At the r2SCAN level, monoclinic DyTiO3Cl [C2/m] (remark: 4f moments left out) shows a net magnetization of 0.00 μ_B/atom.

According to PBE0, trigonal Sr3YMg8(PO4)8 [P3] (remark: the magnetic order is undecided) has a net magnetization of 0.02 μ_B/atom.

According to r2SCAN+rVV10, tetragonal Gd2Sb [I4/mmm] has a net magnetization of 5.35 μ_B/atom.

According to r2SCAN, trigonal CoIn24Si23O72 [P312] (remark: the magnetic order is undecided) has a net magnetization of 0.01 μ_B/atom.

At the r2SCAN level, TiFePd6 [P4/mmm] shows a net magnetization of 0.58 μ_B/atom.

At the r2SCAN+D4 level, copper shows a net magnetization of 0.00 μ_B/atom.

According to r2SCAN, monoclinic Nb5In2 [C2/m] has a net magnetization of 0.00 μ_B/atom.

At the HSE06+D3 level, tetragonal Cu2InAlSe4 [I-4] shows a net magnetization of 0.00 μ_B/atom.

According to r2SCAN, K-phase YSiO2N [C2/c] has a net magnetization of 0.00 μ_B/atom.

At the r2SCAN+rVV10 level, hexagonal HoHCl2 [P63/mmc] (remark: 4f moments left out) shows a net magnetization of 0.00 μ_B/atom.

At the r2SCAN+D4 level, Bi2O2(TeO3) [Aem2] shows a net magnetization of 0.00 μ_B/atom.

According to r2SCANh, rhombohedral Mg16HfSn15O48 [R3] has a net magnetization of 0.00 μ_B/atom.